Simulation summary

1. monoclinic IGZO (space group P2/m, monoclinic), Ir_Ga, ordered cations, spin moment of 1 μB in the +3 charge state and 0 μB in the +2 charge state: HISS (remark: this method missed its lab check) (3+/2+) charge transition level above the VBM 0.32 eV, (3+/2+) charge transition level below the CBM 3.72 eV